[HSE06] CaMgO2, (010)-oriented film, thickness ≈ 9 Å, Cu substituted for the outermost Mg: highest spin moment of any atom = 0.705 μ_B
[LDA] ScGaN2 [C2/m], neutral Ga vacancy, 32-atom cell, from the pure elements (remark: doubtful: it includes the strain energy of another functional's geometry): energy of formation = 5.15 eV
[PBEsol] Li4ZnN2 [R-3m], (11-20) surface, 5.4 Å film: IP = 3.87 eV
[r²SCAN] TiW2Mn [P4/nmm], (100) surface, 4.3 Å film (remark: doubtful): mean nearest-neighbour distance = 2.580 Å, slab thickness between the outermost nuclei = 2.579 Å, closest atom–atom distance = 2.524 Å
[MACE-MPA-0 (machine-learned potential)] TiCoRh [P2/c]: E_form = -0.48 eV/atom
[MACE-MPA-0 (machine-learned potential)] ZnAl4O7 [C2/c, #15], neutral Zn-on-Al antisite (site 2 of 2), supercell size: 48 atoms, reference: pure elements: energy of formation = 4.94 eV
[PBEsol] Tl2MnGeCl6 [R-3] (remark: not the ground state): a-axis lattice constant = 7.172 Å, unit cell dimension c = 17.11 Å, density = 4.896 g/cm³, mean nearest-neighbour distance = 2.629 Å, closest atom–atom distance = 2.472 Å
[HSE06] Y4Co4Ga [C2/m, #12], neutral Co interstitial, supercell size: 27 atoms, reference: pure elements (remark: doubtful: it includes the strain energy of another functional's geometry): energy of formation = 2.17 eV
[HSE12] TaWMoSe6 [Cm, #8], neutral vacancy on the Se sublattice (site 4 of 6), 27-atom simulation cell: density of states within about 0.4 eV of the Fermi energy = 0.217 states/eV per atom
[HSE06] Mg2Zn4S5N [Cm], middle pair: calculated largest E_g near the Fermi energy = 3.137 eV, calculated HOMO-LUMO gap = 0.000 eV
[AM05] Cr3Al4(100) surface [I4/mmm, #139], 4.5 Å thick film (remark: doubtful): total magnetic moment per atom = 0.88 Bohr magnetons per atom
[HSE03] Au8Ge(110) surface [I4/mmm, #139], 6.2 Å thick film: work function Φ = 5.09 eV
[LDA] Sn3Ge5Se5Te3 [Pm, #6], neutral vacancy on the Sn sublattice (next to 2 Se and 1 Te), supercell size: 32 atoms, reference: pure elements (remark: doubtful: it includes the strain energy of another functional's geometry): energy of formation = 1.74 eV
[r²SCAN+D3(BJ)] NbSnS2Se2 [P-3m1], neutral Se vacancy, 24-atom cell, from the pure elements: energy of formation = 2.25 eV
[r²SCAN] Ba2MgZn3Si4 [P-4m2, #115]: a-axis lattice constant = 4.449 Å, unit cell dimension c = 10.80 Å
[PBEsol] ordered Rb0.75K0.25H [Pm-3m, #221], O at the H position (next to 2 K and 4 Rb), 1 out of 16 (remark: doubtful: the moment doesn't fit the electron count, so bands are partly filled on this k-mesh): total spin magnetic moment of the cell = 0.569 μ_B, highest spin moment of any atom = 0.487 μ_B
[MACE-MPA-0 (machine-learned potential)] Pd2AgSn(110) surface [Fm-3m, #225], 6.8 Å thick film: surface energy per unit area = 0.80 J m⁻²
[MS0] B5P2AsSb2 [R3m, #160]: calculated electronic band gap = 0.79 eV
[PBEsol] LaNiGeN [P4/nmm, #129], neutral Ni-on-Ge antisite, supercell size: 32 atoms, reference: pure elements: energy of formation = 1.58 eV
[PBEsol] KTaO3 [Cmmm, #65], neutral vacancy on the O sublattice (site 3 of 3), supercell size: 30 atoms, reference: pure elements: energy of formation = 6.24 eV
[MACE-MPA-0 (machine-learned potential)] Ti4C3O [R-3m, #166]: E_form = -1.41 eV/atom
[r²SCAN+rVV10] L12 NbRu3, Si at the Ru position, 1 out of 24 (remark: doubtful): ΔE_sub = -1.33 eV
[rVV10] Sr5Ge3 [I4/mcm, #140], Ga at the Ge position (8-fold site), 1 out of 12: density of states within about 0.4 eV of the Fermi energy = 0.664 states/eV per atom
[HSE06] MgCu2Se2(11-20) surface [R-3m, #166], 11.7 Å thick film: IP = 5.52 eV
[PBEsol] Ba2CaNbO6 [C2/m, #12]: density of states within about 0.2 eV of the Fermi energy = 0.954 states/eV per atom
[PBEsol] Y3Cu3Sb4 [I-43d], Bi substituting for Sb, 1 in 16: ΔE_sub = 0.54 eV
[HSE06] Pb3CdS4 [Imm2], (100) surface, 8.1 Å film: calculated electronic band gap = 2.26 eV
[HSE06] Tl2PbZrS4 [C2/c, #15], Br at the S position (1-fold site), 6.25% Br substitution: calculated largest E_g near the Fermi energy = 1.536 eV, calculated HOMO-LUMO gap = 0.000 eV
[PBEsol] Nb2In [I4/mmm, #139], neutral vacancy on the Nb sublattice, Nb-rich case, periodic cell with 27 atoms: energy of formation = 2.26 eV
[r²SCAN] LaCoGe [P4/nmm, #129], neutral vacancy on the Ge sublattice, 24-atom simulation cell: density of states within about 0.4 eV of the Fermi energy = 0.822 states/eV per atom, spin polarisation of the electronic states near the Fermi level = -0.39 %, total spin magnetic moment of the cell = 5.028 μ_B, highest spin moment of any atom = 0.780 μ_B
[PBEsol] HfMo2N3 [P6_322, #182], neutral Hf-on-Mo antisite (site 2 of 2), supercell size: 36 atoms, reference: pure elements: energy of formation = -1.64 eV
[HSE12] VNbCSn(11-20) surface [P-6m2, #187], 6.3 Å thick film: work function Φ = 3.97 eV